When paraelectric LiTaO3 (at a pressure of 12 GPa) is calculated with GGA-PBEsol, the ΔV/V is -6.214 %.

When ordered Ba0.5Ca0.5HfO3 (space group #123) (at a pressure of 9 GPa) is calculated with GGA-PBE, the ΔV/V is -4.971 %.

When Fe6TeSe5 (space group R3) (at 4 GPa) is calculated with GGA-PBE, the ΔV/V is -6.052 %.

We ran GGA-PBEsol on ScAlO3 (space group #140) (at a pressure of 4 GPa) and found that its ΔV/V is -1.849 %.

When Sc8AlInN10 (space group R-3m) (at 9 GPa) is calculated with GGA-PBE, the ΔV/V is -4.071 %.

We ran GGA-PBEsol on CsInCl4 (space group P42/nmc) (at 4 GPa) and found that its ΔV/V is -20.75 %.

We ran GGA-PBEsol on LaScNiO4 (space group #107) (at a pressure of 4 GPa) and found that its ΔV/V is -2.296 %.

When ordered InP0.5Sb0.5 (space group #156) (at a pressure of 1 GPa) is calculated with DFT-LDA, the ΔV/V is -1.717 %.

When HfZr3O8 (space group P4/mmm) (at 5 GPa) is calculated with GGA-PBEsol, the ΔV/V is -1.836 %.

When GeSb2Te4 (space group #119) (at a pressure of 2 GPa) is calculated with GGA-PBE, the ΔV/V is -4.451 %.

When Be3AlPBi2 (space group #187) (at a pressure of 8 GPa) is calculated with GGA-PBE, the ΔV/V is -10.24 %.

When TlPbI2Br (space group #123) (at a pressure of 6 GPa) is calculated with GGA-PBEsol, the ΔV/V is -17.65 %.